Computed values

Q: What does SOGGA give for Ag8AuCu3 (C2/m) (remark: doubtful: the cell and its end members may not have kept one structure)?
A: The energy of mixing ΔE_mix (reference states: AuAg2 and CuAg2, both in space group Immm) is 17.31 meV per atom.

Q: What does LDA (VWN) give for Ag4AuCu (C2/m) (remark: doubtful: it includes the strain energy of another functional's geometry)?
A: The energy of mixing ΔE_mix (reference states: AuAg2 and CuAg2, both in space group Immm) is 15.69 meV per atom.